DFT (r2SCAN) run on tetragonal HfZrSi2O8 [I-4m2] finished: E_coh with spin-orbit coupling = 7.07 eV atom⁻¹